DFT results

At the PBEsol on HSE06 geometries level, the (Si_{Al}–Zr_{Al}) defect complex in wurtzite AlN in P6_3mc (charge +1, spin 1/2, about C1 symmetry, nucleus: Al with 4 N at 1.86 to 1.89 Å, 3.14 Å from the atom with the most spin) (remark: the isotropic part lacks core polarization) shows a ²⁷Al isotropic hyperfine coupling constant of 19.2 MHz and an axial part b of the aluminum-27 hyperfine interaction (A∥ = A_iso + 2b) of 1.64 MHz.